Computed values

r²SCAN run on Be(OH)2 [P212121] finished: crystal density = 1.97 g/cc, E_compound − E_competing phases = -8 meV atom⁻¹, cohesion energy = 4.66 eV/atom; vs experiment: density 1924 kg/m³, or 1.924 g/cm³ (behoite, β, 298 K), cohesive energy 517.98 kcal/mol (single crystal, atomization enthalpy at 298.15 K)
r²SCAN+rVV10 run on Li4(B12H12)Cl2 [R-3] finished: crystal density = 1.26 g/cc, cohesion energy = 4.31 eV/atom
r²SCAN run on Ba1 Cu2 P3 Si1 [Ama2, orthorhombic], no spin finished: crystal density = 4.70 g/cc, cohesion energy = 4.08 eV/atom, DOS at the Fermi level = 0.25 per eV per atom
r²SCAN run on Fe6Zn2CN [Amm2] finished: crystal density = 7.28 g/cc, E_compound − E_competing phases = 62 meV atom⁻¹, cohesion energy = 4.33 eV/atom, DOS at the Fermi level = 0.42 per eV per atom